Task: estimate the r²SCAN+rVV10 result for CaLa2N (space group P-3m1, no. 164).
Answer: mean Bader basin volume (Ca) 32.6 Å³, mean Bader basin volume (La) 31.2 Å³ and mean Bader basin volume (N) 16.0 Å³

Task: estimate the r²SCAN+U shifted to the HSE06 gap result for Tl2AgCo3F12 (space group R-3m, no. 166).
Answer: refractive index at 589 nm (across c) 1.75 and refractive index at 589 nm (along c) 2.08

Task: estimate the r²SCAN+rVV10 result for CsLa3CCl6 (space group C2/m, no. 12).
Answer: nearest neighbours (C–C) 1.43 Å, nearest neighbours (La–C) 2.35 Å, nearest neighbours (La–Cl) 2.86 Å and nearest neighbours (Cs–Cl) 3.53 Å

Q: What does DFT (r2SCAN) give for Cr3Co2Ga2 (space group R3m, no. 160)?
A: The electrons per atom (filled shells, Cr 3d) is 5.1, the band centre from the Fermi level (filled shells, Cr 3d) is -2.21 eV, the electrons per atom (filled shells, Co 3d) is 7.9, the band centre from the Fermi level (filled shells, Co 3d) is -1.91 eV, the electrons per atom (filled shells, Ga 4s) is 1.1 and the band centre from the Fermi level (filled shells, Ga 4s) is -7.43 eV.

Task: estimate the hybrid DFT (HSE06) result for Sc2AlCrO6 (space group R3, no. 146).
Answer: sizes of the largest moments within atomic spheres (Cr) 2.43 μB

Q: What does DFT (r2SCAN) give for Ni2RhIr2 (space group P-3m1)?
A: The reflectance (450 nm) is 71 %, the reflectance (550 nm) is 74 %, the reflectance (633 nm) is 76 % and the reflectance (650 nm) is 76 %.

Task: estimate the DFT (r2SCAN) result for Y3Cu2 (space group P4/mbm, no. 127).
Answer: shear modulus 25.9 GPa, Young's modulus 68.4 GPa, Poisson ratio 0.32, density 5.55 g/cm³, hydrostatic bulk modulus 63.3 GPa and universal anisotropy index 0.38

Task: estimate the r²SCAN+rVV10 result for MgBi2 (space group I4/mmm, no. 139) (remark: elastically unstable).
Answer: elastic constant (C11) 20.1 GPa, elastic constant (C12) 71.2 GPa, elastic constant (C13) 11.8 GPa, elastic constant (C33) 56.2 GPa, elastic constant (C44) 10.5 GPa and elastic constant (C66) 15.5 GPa

Task: estimate the DFT (r2SCAN) result for SmScSi (space group I4/mmm, no. 139).
Answer: site moments without 4f moments (Sm) 0.24 μB, site moments without 4f moments (Sc) 0.23 μB and site moments without 4f moments (Si) -0.05 μB

Task: estimate the DFT (r2SCAN) result for SrZr(PO4)2 (space group P-1, no. 2).
Answer: gap slope with pressure 30.5 meV/GPa, calculated gap slope with log volume -1.98 eV, calculated least direct gap slope with log volume -1.95 eV and hydrostatic bulk modulus 65.0 GPa

Task: estimate the DFT (r2SCAN) result for FeSn3 (space group I4_1/acd, no. 142).
Answer: net moment 0.6 μB per atom

Q: What does DFT (r2SCAN) give for YbFe2P2 (space group I4/mmm)?
A: The mean Bader basin volume (Yb) is 14.0 Å³, the mean Bader basin volume (Fe) is 10.9 Å³ and the mean Bader basin volume (P) is 16.2 Å³.

Q: What does DFT (r2SCAN) give for Cs3K2TlF6 (space group C2/m, no. 12)?
A: The electrons per atom (filled shells, Cs 5p) is 5.9, the band centre from the valence band top (filled shells, Cs 5p) is -6.58 eV, the electrons per atom (filled shells, K 3p) is 6.0, the band centre from the valence band top (filled shells, K 3p) is -11.27 eV, the electrons per atom (filled shells, Tl 6s) is 1.8 and the band centre from the valence band top (filled shells, Tl 6s) is -2.54 eV.

Q: What does r²SCAN+rVV10 give for GeSF2 (space group Pnna)?
A: The energy above hull is 31 meV/atom, the cohesive energy is 3.96 eV/atom and the density is 3.24 g/cm³.

Q: What does DFT (r2SCAN) give for ScNiSn (space group Pnma)?
A: The states at the Fermi level is 0.45 per eV per atom.

Q: What does DFT (r2SCAN) give for LaZn2Sn2 (space group I4/mmm, no. 139)?
A: The field gradient Vzz (La) is 5.33 ×10²¹ V/m², the field gradient's asymmetry (La) is 0.00, the quadrupole coupling size (La) is 26.5 MHz, the highest NQR line (La) is 5.68 MHz, the field gradient Vzz (Zn) is -1.59 ×10²¹ V/m² and the field gradient's asymmetry (Zn) is 0.00.

Q: What does DFT (r2SCAN) give for NaVCl2F4 (space group C2/m)?
A: The energy above hull is 31 meV/atom, the cohesive energy is 3.95 eV/atom and the density is 2.21 g/cm³.

Task: estimate the r²SCAN shifted to the HSE06 gap+SOC result for PbGe(PO4)2 (space group C2/m).
Answer: refractive index at long wavelengths 1.79, electronic permittivity 3.20, refractive index at 589 nm 1.81, birefringence at long wavelengths 0.050, birefringence at 589 nm 0.052 and Abbe number 46

Task: estimate the r²SCAN+U result for Cs3Sr2PuO6 (space group C2/m, no. 12).
Answer: energy above hull 0.0 meV/atom and density 6.29 g/cm³

Task: estimate the r²SCAN+rVV10 shifted to the HSE06 gap result for C8H16N2O3 (space group P-1, no. 2).
Answer: onset of direct absorption at 1 per μm 6.25 eV, calculated onset above band gap 0.10 eV, onset of direct absorption at 10 per μm 6.49 eV, direct absorption at 589 nm 0.00 per μm and efficiency of an ideal solar cell 0.5 μm thick by direct absorption 0.0 %

Q: What does r²SCAN shifted to the HSE06 gap give for HfZrIr2Sb2 (space group Pm)?
A: The refractive index at long wavelengths is 3.69, the electronic permittivity is 13.6, the refractive index at 589 nm is 4.35, the birefringence at long wavelengths is 0.001, the birefringence at 589 nm is 0.002 and the onset of direct absorption at 1 per μm is 2.07 eV.

Q: What does DFT (r2SCAN) give for YPuO2Te (space group I4mm, no. 107)?
A: The hole mass (in the ab plane) is 5.6 m_e and the hole mass (along c) is 14 m_e.

Task: estimate the DFT (r2SCAN) result for Y2Ni5Cu5 (space group Pmmm, no. 47).
Answer: plasma frequency 3.63 eV, rms Fermi velocity 3.48 ×10⁵ m/s, resistivity times mean free path 14.1 ×10⁻¹⁶ Ω m², lowest plasma frequency 2.98 eV, highest plasma frequency 4.67 eV and resistivity times mean free path along best axis 9.55 ×10⁻¹⁶ Ω m²

Task: estimate the DFT (r2SCAN) result for Y3Ir7Si4 (space group C2/m).
Answer: states at the Fermi level per eV per atom of its element (Y 4d) 0.33, states at the Fermi level per eV per atom of its element (Ir 5d) 0.32 and states at the Fermi level per eV per atom of its element (Si 3p) 0.21